Calculated properties

- amorphous-phase In2O3, reaction In-O + HCl → In-Cl + H-O of one molecule with one In-O bond, one site picked for a low TS, d(In–O) = 2.33 Å, CN(attacked In) = 6 O, CN(leaving O) = 4 In, ∠In–O–In = 105°, 120°, 134° to the bond: r2SCAN+rVV10 (remark: a learned potential made the glass; the molecule falls apart with no barrier) computed HOMO–LUMO gap of the product cell at Γ 1.17 eV
- shorted metal-ferroelectric-metal structure of Pca2_1 Hf0.5Zr0.5O2(001) with Ti-terminated TiN(111) as top and bottom electrodes, 8 cation planes thick, ordered alloy, rock-salt TiN strained to fit the film, abrupt single-domain model, polarization counted from cubic fluorite, with Sc in place of all the outermost cations and 1/2 O removed for each outermost cation at its top interface, at the bottom electrode: PBEsol with a finer k-mesh on r2SCAN+rVV10 geometries (remark: the same calculation in r2SCAN+rVV10 missed its lab check; a band edge may be pinned at the Fermi level; electrons in the film probably pin an interface's barrier; includes any change in the interface's bonding) switching-induced shift of the electron injection barrier (P away from minus toward the electrode) 0.40 eV
- 3C-SiC (F-43m), Mn on Si's site, 3C polytype, charge +1, spin 1, about Td symmetry, nucleus: Mn with 4 C at 1.92 Å, part of the defect and with the most spin: DD-PBE0 on HSE06 geometries (remark: may be spin-contaminated) Voronoi spin population of the atom 2.444 electrons
- polar orthorhombic (Pca21) HfO2 with Si on 3.12% of the cation sites and Ce on 3.12% of the cation sites, stress-free, one quasi-random Hf30SiCeO64 cell, uniform polarization reversal with the polar and spacer layers swapping roles: r2SCAN (remark: not checked against measurements) end-point energy difference of the switching path (final minus initial) at fixed dopant arrangement -0.1 meV per formula unit, Ps = ΔP/2 along the c axis 45.4 μC/cm2
- amorphous phase of In-Ga-Zn-O with 3:1:2 cation stoichiometry, Zn atom (bonded to 4 O; to 5 O without the defect; 2.66 Å from the defect) at an O vacancy with one H 4.0 Å away (charge -1; as H on metal; the missing O was bonded to 2 In and 2 Zn; the metals nearest to the vacant site are In at 1.3 Å, In at 1.7 Å, In at 2.8 Å, Zn at 3.8 Å and Ga at 3.8 Å): r2SCAN (remark: such values missed their lab check; a learned potential made the glass; metals trap two of the electrons, and in HSE06 such forms are almost never as stable as charge +1) C_Q (e²qQ/h) of ⁶⁷Zn -14.5 MHz, EFG tensor asymmetry 0.26
- shorted metal-ferroelectric-metal structure of Pca2_1 Hf0.5Zr0.5O2(001) with Ta-terminated TaN(111) as top and bottom electrodes, 8 cation planes thick, ordered alloy, rock-salt TaN strained to fit the film, abrupt single-domain model, polarization counted from cubic fluorite, with 1/2 O removed and 1/2 N added for each outermost cation at its top interface, polarized away from the top interface: RPBE on r2SCAN+rVV10 geometries (remark: not checked against measurements; an electrode reconstructed; an electrode reconstructed in the reference capacitor) change in the top electron barrier on going from the stoichiometric to the off-stoichiometric interface 0.33 eV
- In-Zn-O in the amorphous phase (In:Zn at. ratio 1:2), O atom (bonded to 2 In and 2 Zn; 3.80 Å from the defect) at interstitial H (charge +1; as a hydroxyl; nearest metals Zn at 2.5 Å, In at 2.6 Å, Zn at 2.6 Å, Zn at 2.6 Å and In at 3.0 Å): HSE06 on r2SCAN geometries (remark: such values missed their lab check; a learned potential made the glass; includes a lasting rearrangement of the glass) ¹⁷O C_Q -2.24 MHz
- the gas-phase dissociative ionization e⁻ + MnCp(CO)(NCMe) → Mn(CO)(NCMe) + Cp⁺ + 2 e⁻, NCMe: acetonitrile: ωB97M-V//ωB97X-D3(BJ) (remark: not checked against measurements; a ground state's spin is unsure; spin-contaminated) 0 K thermochemical threshold energy 11.38 eV
- Si vacancy with added H near the interface of pseudomorphic Si0.75Ge0.25 on Si(001), at a depth of 3.4 Å in the Si0.75Ge0.25 from interface 1: r2SCAN (remark: one site in one model; one charge is only metastable; the same calculation in HSE06 missed its lab check) (+1/0) charge transition level above the VBM of Si0.75Ge0.25 -0.17 eV, (-1/-2) charge transition level above the VBM of Si0.75Ge0.25 0.93 eV
- bare rutile GeO2(110), etch step HF(g) → F (on 1 Ge) + H (on 1 O) (HF splitting its H-F bond, starting over Ge and O), 1.07 nm² cell: r2SCAN+rVV10 (remark: sensitive to the slab's thickness; charges from the smooth valence density) overall Bader (AIM) charge on the atoms of gas-phase origin with the products adsorbed on the surface -0.03 e
- amorphous Ga-Zn oxide (Ga:Zn = 2:1), O atom (bonded to 2 Ga and 1 Zn at 1.82 to 1.91 Å), defect-free, quenched sample 8: r2SCAN (remark: such values missed their lab check; a learned potential made the glass) ¹⁷O C_Q 4.46 MHz, EFG tensor asymmetry 0.46
- dissociation of adsorbed HCOOH to adsorbed HCO and OH on the Mo(321) surface with CO preadsorbed at a coverage of 9.0 nm⁻², A = 1.11 nm²: harmonic transition-state theory on rev-vdW-DF2 (remark: this method missed its lab check on clean surfaces' barriers; the surface itself rearranges; the layer has a lower arrangement that the search missed; the barrier may be too high, as the path starts above the reactants' lowest state; the layer rearranges into a higher form than its reference, and a lower one may exist; the search may have missed a lower arrangement of the layer) log10 of the forward rate coefficient in s⁻¹ at 200 °C 7.9, log10 of the forward rate coefficient in s⁻¹ at 300 °C 8.7, log10 of the forward rate coefficient in s⁻¹ at 400 °C 9.3
- lone Mn adatom on pristine Si(100) (asymmetric dimers, p(2×2) periodicity), before reaction with the surface: rev-vdW-DF2 (remark: the same calculation in r2SCAN+rVV10 missed its lab check; the intact adatom is only metastable) atomic binding energy to the surface, referenced to the atom in vacuum (positive if bound) 2.83 eV
- inward hopping of F atoms at the NiSi(111) surface with Ni/Si termination, a, b, c labelled so that b < a < c, most weakly bound adatom of the F layer at 10.4 atoms per square nanometre (8 per cell), all other adatoms left adsorbed, from the lowest-energy site no deeper than 2.15 Å to the lowest-energy site between 2.15 and 4.3 Å deep: BEEF-vdW on rescaled rev-vdW-DF2 geometries (remark: not checked against measurements; metastable, as a structure with another adatom moved lies lower; the saddle leads to a state with a displaced host atom; not the effective barrier, as the route passes a lower minimum that would trap the atom) energy of the saddle point relative to the starting site, without zero-point energy 0.25 eV
- bare anatase TiO2(101), surface Ti atom (bonded to 5 O, and to O of the adsorbate; 0.7 Å below the adsorbate-free surface's top heavy atom) beside intact adsorbed EtOH, coverage 0.86 per nm²: PBEsol ΔSCF on r2SCAN+rVV10 geometries (remark: less sure for a transition metal in a compound) Ti 2p3/2 core-level shift with respect to the substrate line 0.04 eV
- a single Si adatom on monolayer WS2: transition-state theory on rev-vdW-DF2 with r2SCAN+rVV10's prefactor (remark: the same calculation in r2SCAN+rVV10 missed its lab check on barriers; assumes that the spin changes freely along the path) adatom hop rate per path along the easy diffusion direction at 25 °C 1.3e+07 s⁻¹, adatom hop rate per path along the easy diffusion direction at 100 °C 1.3e+08 s⁻¹, adatom hop rate per path along the easy diffusion direction at 250 °C 1.7e+09 s⁻¹, adatom hop rate per path along the easy diffusion direction at 400 °C 7.4e+09 s⁻¹
- In-Zn-O in the amorphous phase (In:Zn at. ratio 1:5), Zn atom (neighbours O at 1.93, 1.98, 2.02 and 2.40 Å; nearest metal Zn at 2.98 Å; 2.41 Å from the defect) at interstitial H (charge +1; as a hydroxyl; nearest metals Zn at 2.3 Å, Zn at 2.4 Å, Zn at 2.5 Å, Zn at 2.6 Å and Zn at 3.1 Å): r2SCAN (remark: not checked against measurements; a learned potential made the glass; without the cell's charged background, about 0.2 eV higher per unit of positive charge; with the core hole its sign may differ) Zn 1s binding energy shift in the initial-state approximation, relative to the Zn mean in the pristine film 0.73 eV, initial-state Zn 1s core-level shift (CLS) from the same atom's binding energy in the pristine structure 0.45 eV
- the aqueous cleavage of the Si-O bond of Si(CH3)3-OSi(OH)3 (a cluster model of a silylated oxide or low-k film) by water (helped by H3PO4), 3 further explicit waters, etchant at 1 mol/L, direct path with no adduct: LC-ωPBE-D3(BJ)/SMD//B3LYP-D4 (remark: this method missed its lab check) free energy of the pre-reaction complex with respect to the isolated reactants at 25 °C 22.9 kJ mol⁻¹
- amorphous phase of In-Ga-Zn-O with 3:2:1 cation stoichiometry, O atom (bonded to 2 Ga and 1 Zn; 3.35 Å from the defect) at interstitial H (charge -1; as a hydroxyl; nearest metals Ga at 2.6 Å, In at 2.7 Å, In at 2.8 Å, In at 3.0 Å and In at 3.4 Å): r2SCAN (remark: such values missed their lab check; a learned potential made the glass; it may ionize in a larger cell; metals trap two of the electrons, and in HSE06 such forms are almost never as stable as charge +1) ¹⁷O C_Q 5.86 MHz, EFG tensor asymmetry 0.17
- niobium diboride (P6/mmm), vanadium diffusing by the vacancy mechanism, substituting for Nb, as a complex with a vacant Nb site: PBEsol on r2SCAN geometries (remark: not checked against measurements) vacancy–solute binding energy, positive for attraction -0.02 eV
- α-cristobalite SiO2(101) with 4.9 single silanols per nm², band of the umbrella of CH3 bonded to Mo (one mode per cell) at the reacting site after the step O-MoCl4* + AlMe3 → O-MoMeCl3* + AlMe2Cl (earlier: MoCl5 binds at O-H and loses Cl as HCl), 1.6 nm² cell: PBEsol (remark: not checked against measurements; the product may have lower forms) infrared intensity I⊥ (per cell, field perpendicular to the surface plane) 9.3 km/mol
- YAG (yttrium aluminium garnet), point defect Au_Y: r2SCAN Bader charge on Au for defect charge state q = +2 1.37 e, Bader charge on Au for defect charge state q = 0 1.18 e, Bader charge on Au for defect charge state q = -1 0.89 e, Bader charge on Au for defect charge state q = -2 0.47 e
- 8-formula-unit CaTiO3 perovskite supercell with 1 Pb substituted for Ca, zero-stress equilibrium, Pm structure, pseudocubic a ≤ b ≤ c, single domain, 0 K, fixed strain: r2SCAN+rVV10 with PBEsol's Born charges and ε∞ (remark: this method missed its lab check; the perovskite cell's tilts and polarity may come from its cation order; the cell is polar, so this may be a frozen ferroelectric's response; r2SCAN+rVV10 overestimates undoped CaTiO3's permittivity) minimum principal static relative permittivity 153, intermediate principal value of the static permittivity tensor 292, largest eigenvalue of the static dielectric tensor 355
- the reaction Al(CH2CHCH2)(N(CH3)2)2* → Al(N(CH3)2)2* + CH2CHCH2* on Al-terminated Ni2Al3(10-11): optB88-vdW//rev-vdW-DF2 (remark: the same calculation in rev-vdW-DF2 missed its lab check; the barrier may be too low, as DFT didn't follow the whole path; the barrier may be far too high, as the path may not begin at the reactant's lowest pose) Ea from the adsorbed reactant 0.62 eV, energy of the activated complex relative to the reactant in the gas phase -2.85 eV
- amorphous phase of In-Ga-Zn-O with 1:3:6 cation stoichiometry, Zn atom (bonded to 4 O; to 5 O without the defect; 3.15 Å from the defect) at an O vacancy (charge +2; the missing O was bonded to 2 Ga and 1 Zn; nearest metals Ga at 1.8 Å, Zn at 1.9 Å, Ga at 2.7 Å, In at 3.1 Å and Zn at 3.1 Å): r2SCAN (remark: not checked against measurements; a learned potential made the glass; without the cell's charged background, about 0.2 eV higher per unit of positive charge; with the core hole its sign may differ) Zn 1s binding energy shift in the initial-state approximation, relative to the Zn mean in the pristine film -0.32 eV, initial-state Zn 1s core-level shift (CLS) from the same atom's binding energy in the pristine structure -0.43 eV
- lead zirconate titanate 50/50 (R3m), point defect Hf_Ti: DD-RSH-CAM (remark: this charge state isn't settled) Hf displacement from the ideal lattice site, charge state +2 0.04 Å
- titanium-doped Hf0.5Zr0.5O2 in the polar Pca2_1 phase, Ti on 12.5% of cation sites, (001) layer under equibiaxial strain of +2%, one Hf14Zr14Ti4O64 special quasi-random cell, domain-wall-free switching with interchange of spacer and polar sublayers: r2SCAN+rVV10 V/N_cation at the transition state 34.04 Å^3, computed VBM–CBM gap (at the transition state) 3.40 eV
- the reaction Ru(cymene)(chd)* + O* → Ru(cymene)* + cyclo[CH(O)CH2CH2CHCHCH]* on Ru(10-15), chd: 1,3-cyclohexadiene, cymene: p-cymene: harmonic transition-state theory on optB88-vdW//rev-vdW-DF2 (remark: the same calculation in rev-vdW-DF2 missed its lab check on barriers; an adsorbate's ring lies on the surface, and has nearly left its metal; the barrier may be far too high, as the path may not begin at the reactant's lowest pose; only an estimate, as no saddle converged) log10 of the forward rate coefficient in s⁻¹ per surface site at 200 °C, for unit coverages of the reactants -2.3, log10 of the forward rate coefficient in s⁻¹ per surface site at 300 °C, for unit coverages of the reactants 0.5, log10 of the forward rate coefficient in s⁻¹ per surface site at 400 °C, for unit coverages of the reactants 2.5, log10 of the reverse rate coefficient in s⁻¹ per surface site at 300 °C, for unit coverages of the reacting species 6.2
- gallium mononitride, point defect W_i, charge +2, spin 1, about Cs symmetry, nucleus: W with 4 N at 1.96 to 2.54 Å and 1 Ga at 2.38 Å, part of the defect and with the most spin: HSE06 Voronoi spin population of the atom 1.478 electrons, s-orbital spin population in the atom's PAW sphere 0.217 electrons, integrated p spin density inside the atomic PAW sphere 0.001 electrons, atomic d spin population ρd (PAW sphere) 1.238 electrons
- amorphous phase of In-Ga-Zn-O with 1:3:2 cation stoichiometry, Ga atom (bonded to 4 O; 3.37 Å from the defect) at an O vacancy with one H 3.9 Å away (charge -1; as H on metal; the missing O was bonded to 1 Ga and 3 Zn; the metals nearest to the vacant site are Ga at 1.6 Å, Zn at 1.6 Å, Ga at 2.0 Å, Ga at 3.2 Å and Ga at 3.3 Å): HSE06 on r2SCAN geometries (remark: such values missed their lab check; a learned potential made the glass; it may ionize in a larger cell; metals trap two of the electrons, and in HSE06 such forms are almost never as stable as charge +1) ⁷¹Ga quadrupole coupling constant (C_Q) -12.2 MHz
- amorphous phase of In-Ga-Zn-O with 2:1:2 cation stoichiometry, 14 Ga atoms, quenched structure 5, no defects: HSE06 on r2SCAN geometries (remark: such values missed their lab check; a learned potential made the glass) mean absolute ⁷¹Ga quadrupolar coupling constant C_Q over all sites 16.9 MHz, ⟨abs(C_Q)⟩ of ⁷¹Ga over the 11 sites with 4 Ga–O bonds each 17.5 MHz, ⟨abs(C_Q)⟩ of ⁷¹Ga over the 3 sites with 5 Ga–O bonds each 14.8 MHz
- MgO (Fm-3m), Sc on Mg's site next to a vacancy of O, charge 0, spin 1/2, about C2v symmetry, nucleus: Mg with 5 O at 2.07 to 2.14 Å, 2.93 Å from the atom with the most spin, mean of 2 alike: r2SCAN on HSE06 geometries magnesium-25 quadrupole coupling constant eQV_zz/h -3.83 MHz, Voronoi spin population of the atom 0.091 electrons